The (101̄0) surface plane of WB₄ (tungsten tetraboride) [P6₃/mmc] (7.6 Å film) was studied in HSE06, where its calculated Eg equals 0.00 eV. In₂SrI₄ [C2/m] was studied in HSE06, where its calculated Eg equals 3.14 eV. Ga₃InZn₂Mg₁₂ [P6̄] was studied in HSE06, where its calculated Eg equals 0.00 eV. Within rev-vdW-DF2, a (110)-oriented film of Ag₃Pt₂ (about 9 Å thick ({210} on the underlying cubic axes), with Au for the outermost Ag) is found to have a calculated Eg of 0.00 eV. Zn2Sn2PBiSb2 [C2] was studied in r2SCAN, where its calculated Eg equals 0.00 eV. Within LDA, the Al₂IrSc(001) surface [Cmcm] (14.0 Å film) is found to have a calculated Eg of 0.00 eV. A (111)-oriented film of Ru₃V (about 9 Å thick) was studied in PBEsol, where its calculated Eg equals 0.00 eV. Within PBEsol, NbZrCAs [P3̄m1] is found to have a calculated Eg of 0.00 eV. the InSc₄GeC₂(112̄0) surface [P6̄m2] (4.9 Å film) was studied in HSE06, where its calculated Eg equals 0.00 eV. Within r2SCAN+D3(BJ)-ATM, Ba4Pd4LiAg3Zn4 [R3m] is found to have a calculated Eg of 0.00 eV. Within HSE06, Ir₄P₃N₅ [P1] is found to have a calculated Eg of 0.97 eV. Within HSE06, the Ni₂CoMo(100) surface [I4/mmm] (8.7 Å film) is found to have a calculated Eg of 0.00 eV.